First-principles data

PBEsol predicts that the band of the Ru-C stretch of CH bonded to two C and Ru (2 modes per cell) at the reacting site before the step O-Ru(EtCp)* + N2H4 → O-Ru(NHNH2)* + EtCpH (earlier: Ru(EtCp)(dmpd) binds at O-H and loses dmpd as Hdmpd; dmpd = 2,4-dimethylpentadienyl) on alpha-cristobalite SiO2 (101) surface carrying 4.9 × 10¹⁴ single silanols/cm² (1.6 nm² supercell) (remark: such values missed their lab check in r2SCAN+rVV10; another conformer than in r2SCAN+rVV10; less sure, as it couples to atoms that were held) has a harmonic wavenumber (intensity-weighted mean) of 450 cm-1.